Calculated properties

orthorhombic TaCs₃Se₂Po₂ (space group Fmm2, No. 42) by DFT-PBEsol => effective mass of electrons 0.88 mₑ
trigonal ordered Mg₂Sn₀.₅Ge₀.₅O₄ (space group P3m1, No. 156) by r2SCAN+D3(BJ)-ATM => effective mass of electrons 0.40 mₑ